{"compound": "Cu5Zn4Sn", "space_group": "P4/mmm", "method": "HSE06", "remark": "doubtful: it includes the strain energy of another functional's geometry", "formation energy from the elements [eV atom⁻¹]": -0.04}
{"compound": "Cu3CoPtNi", "space_group": "No. 99", "method": "AM05", "formation energy from the elements [eV atom⁻¹]": 0.08}